DFT results

formula & symmetry & theory & N(E) within ~0.2 eV of E_F [states/eV per atom] \\
\hline
Ag4Pd3Sr2 & Fmmm, orthorhombic & HSE12 & 0.208 \\
RuCu5 & P4/mmm & r²SCAN+SOC & 0.597 \\